Task: estimate the PET-OMAD-S (machine-learned potential) result for a L10 AuCu(110) slab in No. 123 (d_slab = 10.3 Å).
Answer: surface energy σ 1.42 J/m²

Task: estimate the DFT (PBEsol) result for a hafnium germanate(101) slab in No. 88 (d_slab = 8.8 Å).
Answer: IP 6.25 eV

Task: estimate the PET-OMat-S (machine-learned potential) result for Fe₂SnSi in No. 187.
Answer: K0 132 GPa

Task: estimate the PET-OMat-S (machine-learned potential) result for a CsCl-type nickel monoaluminide(110) slab (d_slab = 4.0 Å).
Answer: surface energy σ 1.60 J/m²

Task: estimate the rev-vdW-DF2 result for neutral Hᵢ in WMoSe₄ in No. 187 (24 atoms/cell).
Answer: largest displacement of a host atom 0.084 Å

Experimentally, CdTe (F-43m) has an ionisation energy of 5.8 eV.
Task: estimate the PW91 result for a wurtzite cadmium telluride(10-10) slab in No. 186 (d_slab = 16.1 Å).
Answer: IP 5.36 eV

Q: What does DFT (LDA) give for Ru₂CoNiAl₄ in No. 65 (remark: doubtful: it includes the strain energy of another functional's geometry)?
A: The enthalpy of formation is -0.66 eV/atom.

Task: estimate the SCAN result for In₃Al₂GaAs₃Sb₃ in No. 8 (remark: doubtful: it includes the strain energy of another functional's geometry).
Answer: enthalpy of formation -0.22 eV/atom

Task: estimate the DFT (PBEsol) result for MgSiAsP in No. 24.
Answer: me* 0.34 mₑ

Q: What does DFT (PBE) give for a FeB-type zirconium monosilicide(100) slab (d_slab = 14.0 Å)?
A: The mean density of states in a window of roughly ±0.2 eV centred on EF is 0.543 states/eV per atom.

Task: estimate the DFT (PBEsol) result for an AlB₂N₃(11-20) slab in No. 156 (d_slab = 5.5 Å).
Answer: electron affinity (EA) 2.57 eV

Q: What does DFT (PBE) give for a calcium nitride chloride(11-20) slab in No. 164 (d_slab = 3.6 Å)?
A: The electron affinity (EA) is 1.89 eV.

Task: estimate the DFT (r2SCAN) result for Cd₄TeSSe₂ in No. 8.
Answer: volume per atom 29.5 Å3/atom

Q: What does SCAN give for a sheet of NbSnPtSe4S2 (remark: doubtful: it includes the strain energy of another functional's geometry)?
A: The enthalpy of formation is -0.54 eV/atom.

Q: What does DFT (r2SCAN) give for Fe(Ni) (site 2 of 2) in Ni₃Al₅ in No. 12 (16.7% Fe-doped)?
A: The mean density of states in a window of roughly ±0.4 eV centred on EF is 0.387 states/eV per atom, the spin polarization near EF is -9.24 %, the net spin magnetisation per cell is 2.216 μB and the maximum local spin moment is 2.282 μB.

Q: What does DFT (PBE) give for BaHfGe₂Cl in No. 9?
A: The enthalpy of formation is -0.84 eV/atom.

Q: What does PBE+D3(BJ) give for Bi₄S₄ICl₃ in No. 6?
A: The volume per atom is 26.5 Å3/atom.

Q: What does PBEsol+D3 give for neutral Vac(Ga) in GaAl₃O₆ in No. 146 (40-atom supercell, elemental reference states) (remark: doubtful: it includes the strain energy of another functional's geometry)?
A: The defect formation energy is 9.32 eV.

Task: estimate the rev-vdW-DF2 result for AsP in R3m.
Answer: G_VRH 45.07 GPa, polycrystalline Young's modulus (Hill) 106.6 GPa, ΔE_mix vs. R-3m As and R-3m P 39.89 meV atom⁻¹ and VRH Poisson's ratio 0.183

Q: What does DFT (LDA) give for TaNbW₂ in No. 10?
A: The mean density of states in a window of roughly ±0.4 eV centred on EF is 0.643 states/eV per atom.

Q: What does PET-OMAD-S (machine-learned potential) give for a rock salt titanium nitride(001) slab in No. 225 (d_slab = 18.9 Å)?
A: The surface energy σ is 1.37 J/m².

Task: estimate the DFT (PBEsol) result for an In₂GaP₃(11-20) slab in No. 156 (d_slab = 6.1 Å).
Answer: IP 5.29 eV

Q: What does DFT (r2SCAN) give for a CeAsS(100) slab in No. 129 (d_slab = 3.9 Å)?
A: The magnetic moment per atom is 0.30 μB/atom.

Task: estimate the rev-vdW-DF2 result for a MoSi₃C₄(11-20) slab in No. 156 (d_slab = 4.6 Å).
Answer: vacuum work function 4.93 eV